With r²SCAN, we obtain for orthorhombic Zr3Pd2Zn4 [Cccm, orthorhombic] an EFG V_zz (Pd) of 9.33 ×10²¹ V/m², a quadrupole asymmetry parameter for palladium of 0.04, a magnitude of the Pd quadrupole coupling constant of 149 MHz and a Pd NQR frequency ν_NQR (highest line) of 44.6 MHz.
With r2SCAN+rVV10, we obtain for triclinic C3H5NS2 [P-1, triclinic] an EFG V_zz (N) of -6.80 ×10²¹ V/m², a quadrupole asymmetry parameter for nitrogen of 0.40, a magnitude of the N quadrupole coupling constant of 3.36 MHz and a N NQR frequency ν_NQR (highest line) of 2.86 MHz.